Simulation summary

SOGGA gives a Mn_V center in rhombohedral Fe₃VTa₂ (space group R3̄m) (substituted fraction x = 1/4) (remark: doubtful: it includes the strain energy of another functional's geometry) a substitution energy E_sub of 0.33 eV.
PBEsol predicts that Na substituting for Mg in Mg2ZrO4 (space group I41/amd) (1 in 8) has a substitution energy E_sub of 4.63 eV.
r2SCAN gives N substituting for C (next to 1 Si and 3 W) in NbWSi2C4 (space group P3m1) (1 in 16) a substitution energy E_sub of -1.56 eV.
LDA gives a Cl_Se center (site 1 of 2) in monoclinic Zn₂Hg₂SeTe₃ (space group Pm) (substituted fraction x = 1/4) (remark: doubtful: it includes the strain energy of another functional's geometry) a substitution energy E_sub of 0.22 eV.
SCAN+rVV10 predicts that a Te_Cu center (site 2 of 2) in orthorhombic Cu₃PSe₄ (space group Pmn2₁) (substituted fraction x = 1/12) (remark: doubtful: it includes the strain energy of another functional's geometry) has a substitution energy E_sub of 2.23 eV.
r²SCAN+D3(BJ) gives a Cd_Bi center (3-fold site) in pilsenite (Bi₄Te₃) (substituted fraction x = 1/16) a substitution energy E_sub of 1.03 eV.
r²SCAN+rVV10 predicts that a Zn_Cr center in MoSi2-type AlCr₂ (substituted fraction x = 1/18) has a substitution energy E_sub of 0.49 eV.
r2SCAN predicts that a P_S center (site 3 of 3) in monoclinic Sc₆GeS₅ (space group C2/m) (substituted fraction x = 1/20) has a substitution energy E_sub of 0.57 eV.
PBEsol predicts that a C_P center (site 3 of 8) in rhombohedral Ga₇InP₈ (space group R3m) (substituted fraction x = 1/24) has a substitution energy E_sub of 2.73 eV.
optPBE-vdW predicts that an In_Au center (site 3 of 4) in trigonal Ga₃Au₄Sb₃ (space group P3m1) (substituted fraction x = 1/12) (remark: doubtful: it includes the strain energy of another functional's geometry) has a substitution energy E_sub of 0.74 eV.
r2SCAN gives an Al_Nb center (6-fold site) in tetragonal Nb₃B₂ (space group P4/mbm) (substituted fraction x = 1/18) a substitution energy E_sub of 2.43 eV.
PET-MAD-S 1.6 (machine-learned potential) predicts that an In_Al center in monoclinic Al₄Au₈Ca (space group C2/m) (substituted fraction x = 1/8) has a substitution energy E_sub of 0.85 eV.
PET-OMAD-S (machine-learned potential) predicts that Ge substituting for Si in SrIrSi (space group P213) (1 in 8) has a substitution energy E_sub of 0.39 eV.
AM05 gives a Be_Zn center in spinel Ga₂ZnO₄ (space group Fd3̄m) (substituted fraction x = 1/4) (remark: doubtful: it includes the strain energy of another functional's geometry) a substitution energy E_sub of -1.36 eV.
PET-OMAD-S (machine-learned potential) predicts that an Ag_Ti center (7-fold site) in monoclinic Ti₃B₄ (space group C2/m) (substituted fraction x = 1/15) has a substitution energy E_sub of 3.37 eV.
r2SCAN gives a C_B center in monoclinic Mg₂B (space group C2/m) (substituted fraction x = 1/18) a substitution energy E_sub of 0.71 eV.